MnCo2Al (Fm-3m), Sc substituting for Co, 1 in 16 | GGA-PBEsol | substitutional energy: 1.52 eV